{"formula": "amorphous InGaZnO4 of low density (5.53 g/cm³)", "case": "O atom (bonded to 1 In, 1 Ga and 2 Zn; 3.21 Å from the defect) at interstitial H (charge +1; as a hydroxyl; nearest metals Ga at 2.3 Å, Zn at 2.6 Å, Zn at 2.7 Å, Ga at 2.9 Å and In at 3.1 Å)", "xc": "DFT-r2SCAN", "remark": "such values missed their lab check; a learned potential made the glass", "C_Q(¹⁷O) [MHz]": -3.88, "quadrupolar asymmetry": 0.26}